Computed values

C3 Ge1 Pb3 Sn1 (Pmm2) (-0.75% uniaxial strain along [100]) was studied in r2SCAN, where its mean atomic volume equals 20.6 A^3/atom.